Calculated properties

GaSeCl (space group P21/m), on the lattice of GaSCl by r²SCAN+D3(BJ) -> lowest optical phonon at the zone centre (negative if imaginary) 66.13 cm⁻¹
Ti$_4$NbCu$_3$ (space group P4/mmm, #123) by r2SCAN (remark: doubtful) -> lowest optical phonon at the zone centre (negative if imaginary) 81.59 cm⁻¹
LaPd$_4$Zn (space group Cmmm, #65), (100) biaxial strain, ε$_∥$ = -4.5%, ε$_⊥$ = 0 by HSE06 -> lowest optical phonon at the zone centre (negative if imaginary) 43.44 cm⁻¹
BaSrBi$_2$O$_2$Te$_3$ (space group Cm, #8), fixed BaSrBi$_2$O$_2$Se$_3$ cell by r2SCAN -> lowest optical phonon at the zone centre (negative if imaginary) 53.17 cm⁻¹
ordered CdS$_{0.8}$Se$_{0.2}$ (space group R3m, #160) by PBEsol -> lowest optical phonon at the zone centre (negative if imaginary) 26.40 cm⁻¹
SrPb$_4$ (space group I4/mmm, #139) by PBEsol -> lowest optical phonon at the zone centre (negative if imaginary) 31.06 cm⁻¹
BAl$_3$Sb$_4$ (space group R3m, #160) by PBEsol -> lowest optical phonon at the zone centre (negative if imaginary) 39.14 cm⁻¹
GaInAsSb (space group P3m1, #156) by r2SCAN -> lowest optical phonon at the zone centre (negative if imaginary) 27.45 cm⁻¹
BeCdGe2As4 (space group I-4) by r2SCAN -> lowest optical phonon at the zone centre (negative if imaginary) 70.95 cm⁻¹
CaZnO$_2$ (space group I4$_1$/amd, #141) by PBEsol -> lowest optical phonon at the zone centre (negative if imaginary) -124.8 cm⁻¹
AgSnSb (space group F-43m, #216), under uniaxial strain of +0.75% in the [001] direction by vdW-DF2 -> lowest optical phonon at the zone centre (negative if imaginary) -27.79 cm⁻¹
BaPt$_2$Zn$_2$ (space group I4/mmm, #139), shear strain of +2.25% between the [100] and [001] directions by PET-OMAD-S (machine-learned potential) -> lowest optical phonon at the zone centre (negative if imaginary) 65.17 cm⁻¹
InGa$_2$Sb$_3$ (space group I-4m2, #119), at p = 3 GPa by r2SCAN -> lowest optical phonon at the zone centre (negative if imaginary) 45.81 cm⁻¹, mean lattice thermal conductivity at 300 K 13.96 W/(m K), lattice thermal conductivity across the c axis at 300 K 15.47 W/(m K), mean lattice thermal conductivity at 300 K with a single isotope of each element 14.13 W/(m K)
ordered BeTe$_{0.75}$Se$_{0.25}$ (space group Amm2, #38) by r2SCAN -> lowest optical phonon at the zone centre (negative if imaginary) 27.95 cm⁻¹, mean electronic relative permittivity 6.297, long-wavelength refractive index (mean over directions) 2.509
TiV2C2 (space group R-3m) by HSE06 -> lowest optical phonon at the zone centre (negative if imaginary) 159.1 cm⁻¹
Ga$_2$TaAsO$_8$ (space group Cmmm, #65) by SevenNet-l3i5 (machine-learned potential) -> lowest optical phonon at the zone centre (negative if imaginary) 72.55 cm⁻¹
C15 LaCo$_2$ (space group Fd-3m, #227) by PBEsol -> lowest optical phonon at the zone centre (negative if imaginary) 107.7 cm⁻¹
Rb4SeTe (space group R-3m) by r²SCAN+D4 -> lowest optical phonon at the zone centre (negative if imaginary) 34.39 cm⁻¹, mean electronic relative permittivity 3.168, long-wavelength refractive index (mean over directions) 1.780, birefringence (extraordinary less ordinary index) 0.001
Ir$_2$RhAl$_3$ (space group Cmmm, #65), biaxially strained by -1% in the (001) plane by r2SCAN -> lowest optical phonon at the zone centre (negative if imaginary) 113.2 cm⁻¹
CsClF (space group I4/mmm, #139) by SG4 -> lowest optical phonon at the zone centre (negative if imaginary) 36.38 cm⁻¹
LaAu$_2$ZnSi (space group I-4m2, #119) by PBEsol -> lowest optical phonon at the zone centre (negative if imaginary) 42.22 cm⁻¹
Hg$_4$SSe$_2$Te (space group P4/mmm, #123) by PBEsol -> lowest optical phonon at the zone centre (negative if imaginary) 24.70 cm⁻¹
Bi$_2$S$_3$ (space group C2/m, #12) by r²SCAN+rVV10 -> lowest optical phonon at the zone centre (negative if imaginary) 41.28 cm⁻¹
Al$_2$NP (space group P3m1, #156), at p = 4.5 GPa by r2SCAN -> lowest optical phonon at the zone centre (negative if imaginary) 67.45 cm⁻¹